Simulation summary

Formula & Symmetry & Functional & Result \\
\hline
SbSBr (antimony sulfobromide) & C2/m & a calculation of effective masses (r²SCAN on HSE06+D3's structure, without spin-orbit coupling) & hole effective mass in the lightest direction 0.76 m_e; highest hole effective mass in any crystal direction 3.30 m_e; VB1–VB2 splitting at the VBM 0.33 eV; closest approach in energy of the next band to the lowest conduction band in the vicinity of the CBM 1.00 eV; minimum splitting between the top two valence bands near the VBM 0.04 eV \\
CaHgO₂ & R3̄m & a calculation of effective masses (r²SCAN on HSE06's structure, without spin-orbit coupling) & hole effective mass in the lightest direction 0.90 m_e; highest hole effective mass in any crystal direction 2.44 m_e; VB1–VB2 splitting at the VBM 0.00 eV; closest approach in energy of the next band to the lowest conduction band in the vicinity of the CBM 3.55 eV; minimum splitting between the top two valence bands near the VBM 0.00 eV \\
CuGaSi₂As₄ & I4̄ & r²SCAN & hole effective mass in the lightest direction 0.28 m_e; highest hole effective mass in any crystal direction 0.37 m_e; hole DOS mass 0.42 m_e; VB1–VB2 splitting at the VBM 0.10 eV; minimum splitting between the top two valence bands near the VBM 0.05 eV; splitting between the spin-up and spin-down valence band maxima 0.00 eV \\
KCuO & Cmcm & a calculation of effective masses (r²SCAN on HSE06's structure, without spin-orbit coupling) & hole effective mass in the lightest direction 0.34 m_e; VB1–VB2 splitting at the VBM 0.30 eV \\